* reconstructed clean β-Si3N4(0001) surface after replacement of 2.0 N atoms per nm² with 3 Br each, surface area of 1.50 nm² per cell: HSE06//r²SCAN+rVV10 (remark: a rebuilt layer, which a real surface needn't reach) highest occupied level of the slab's upper half (relative to vacuum) -7.58 eV, lowest unoccupied level of the slab's upper half (relative to vacuum) -1.83 eV
* bare hexagonal La2O3(0001) after exchange of 7.5 O/nm², each for 2 F, surface area of 1.20 nm² per cell: r²SCAN+rVV10 (remark: a rebuilt layer, which a real surface needn't reach) highest occupied level of the slab's upper half (relative to vacuum) -6.14 eV, lowest unoccupied level of the slab's upper half (relative to vacuum) -1.07 eV
* initially bare monoclinic WO3(001), after adsorbing 1.8 HCl per nm², 1.08 nm² cell: HSE06//r²SCAN+rVV10 highest occupied level of the slab's upper half (relative to vacuum) -8.36 eV, lowest unoccupied level of the slab's upper half (relative to vacuum) -6.22 eV
* initially clean (10-10) surface of GaN after 4.1 N per nm² have each been replaced by 3 Br, surface area of 0.99 nm² per cell: HSE06//r²SCAN+rVV10 (remark: a rebuilt layer, which a real surface needn't reach) highest occupied level of the slab's upper half (relative to vacuum) -7.37 eV, lowest unoccupied level of the slab's upper half (relative to vacuum) -3.93 eV
* initially bare amorphous HfO2, after adsorbing 7.5 HCl per nm², 1.20 nm² cell: r²SCAN+rVV10 (remark: a rebuilt layer, which a real surface needn't reach; one patch of a glass that a learned potential made) highest occupied level of the slab's upper half (relative to vacuum) -8.20 eV, lowest unoccupied level of the slab's upper half (relative to vacuum) -3.83 eV
* initially clean InP(110) after adsorption of 4.1 O atoms per nm², surface area of 1.47 nm² per cell: r²SCAN+rVV10 (remark: a rebuilt layer, which a real surface needn't reach; this method missed its lab check on level shifts) highest occupied level of the slab's upper half (relative to vacuum) -5.40 eV, lowest unoccupied level of the slab's upper half (relative to vacuum) -3.92 eV
* initially clean GaAs(110) after adsorption of 4.4 F atoms per nm², surface area of 1.35 nm² per cell: HSE06//r²SCAN+rVV10 (remark: a rebuilt layer, which a real surface needn't reach; r2SCAN+rVV10 missed its lab check on level shifts) highest occupied level of the slab's upper half (relative to vacuum) -6.33 eV, lowest unoccupied level of the slab's upper half (relative to vacuum) -4.51 eV
* F-modified m-ZrO2(001) with 7.5 nm⁻² bridge-bonded F, after 2:1 F-for-O substitution of 2.8 O nm⁻², surface area of 1.07 nm² per cell: r²SCAN+rVV10 (remark: a rebuilt layer, which a real surface needn't reach) highest occupied level of the slab's upper half (relative to vacuum) -9.25 eV, lowest unoccupied level of the slab's upper half (relative to vacuum) -4.71 eV
* initially bare α-MoO3(010), after adsorbing 1.5 HCl per nm², 1.29 nm² cell: HSE06//r²SCAN+rVV10 (remark: the slab may be too thin) highest occupied level of the slab's upper half (relative to vacuum) -9.04 eV, lowest unoccupied level of the slab's upper half (relative to vacuum) -6.35 eV
* Si0.5Ge0.5(100)-p(2×2) buckled dimers + 6.5 Cl/nm² (adsorbed on the bare surface), surface area of 1.23 nm² per cell: HSE06//r²SCAN+rVV10 (remark: one random arrangement of the alloy; r2SCAN+rVV10 missed its lab check on level shifts) highest occupied level of the slab's upper half (relative to vacuum) -6.58 eV, lowest unoccupied level of the slab's upper half (relative to vacuum) -4.89 eV
* S/Si(100), coverage 0.8 S nm⁻², adsorbed on the clean p(2×2) buckled-dimer reconstruction, surface area of 1.18 nm² per cell: HSE06//r²SCAN+rVV10 (remark: r2SCAN+rVV10 missed its lab check on level shifts) highest occupied level of the slab's upper half (relative to vacuum) -5.59 eV, lowest unoccupied level of the slab's upper half (relative to vacuum) -4.69 eV
* initially bare MgO (100) (2.8 nm⁻² O → S), surface area of 1.41 nm² per cell: r²SCAN+rVV10 highest occupied level of the slab's upper half (relative to vacuum) -6.45 eV, lowest unoccupied level of the slab's upper half (relative to vacuum) -1.80 eV
* hexagonal 4H-SiC(11-20), initially bare, with F adsorbed at 14.9 per nm², surface area of 1.07 nm² per cell: HSE06//r²SCAN+rVV10 (remark: a rebuilt layer, which a real surface needn't reach; r2SCAN+rVV10 missed its lab check on level shifts) highest occupied level of the slab's upper half (relative to vacuum) -7.28 eV, lowest unoccupied level of the slab's upper half (relative to vacuum) -6.04 eV
* Cl-terminated Ge(100)-(2×1), one Cl per dimer atom, after substituting F for 0.8 Cl per nm², surface area of 1.28 nm² per cell: r²SCAN+rVV10 (remark: this method missed its lab check on level shifts) highest occupied level of the slab's upper half (relative to vacuum) -6.47 eV, lowest unoccupied level of the slab's upper half (relative to vacuum) -5.14 eV
* F-substituted SrO-terminated tetragonal SrTiO3(001), initially bare, with 5.0 O per nm² each swapped for 2 F, surface area of 1.21 nm² per cell: HSE06//r²SCAN+rVV10 (remark: a rebuilt layer, which a real surface needn't reach) highest occupied level of the slab's upper half (relative to vacuum) -6.35 eV, lowest unoccupied level of the slab's upper half (relative to vacuum) -2.90 eV
* free-OH-terminated a-SiO2 with 5.5 HCl/nm² adsorbed (rearranged structure), surface area of 1.45 nm² per cell: HSE06//r²SCAN+rVV10 (remark: a rebuilt layer, which a real surface needn't reach; one patch of a glass that a learned potential made) highest occupied level of the slab's upper half (relative to vacuum) -8.66 eV, lowest unoccupied level of the slab's upper half (relative to vacuum) -2.06 eV
* 3.1 HF nm⁻² adsorbed on fluorinated anatase TiO2(001) bearing 4.7 terminal F nm⁻², surface area of 1.28 nm² per cell: HSE06//r²SCAN+rVV10 (remark: a rebuilt layer, which a real surface needn't reach) highest occupied level of the slab's upper half (relative to vacuum) -8.95 eV, lowest unoccupied level of the slab's upper half (relative to vacuum) -5.09 eV